palladium arsenide (PdAs) (P-3m1, #164) / r2SCAN / bulk modulus: 113 GPa
Cd2SnGeN4 (Pmn21) / r2SCAN / bulk modulus: 145 GPa